Simulation summary

| formula | space group | case | theory | electronic DOS in a window of about ±0.4 eV centered on the Fermi energy [states/eV per atom] |
|---|---|---|---|---|
| TiPt5P | P4/mmm | Hf substituting for Ti, 1 in 4 | r2SCAN | 0.538 |
| tetragonal intermetallic Sc₃Ni₂Ga | P4/mmm | substitutional Mn impurity at the Ni site (MnNi), on 1 of 8 sublattice sites | HISS | 0.404 |
| trigonal Hf₂Zr₂Se₅Te₃ | P3m1 | neutral Se vacancy (VSe) (site 5 of 5), supercell of 36 atoms | HSE06+D3(BJ) | 0.249 |
| tetragonal TaW₃GeSi₇ | P4mm | substitutional Nb impurity at the W site (NbW) (next to 10 Si), 16.7% Nb-doped | PBEsol | 0.236 |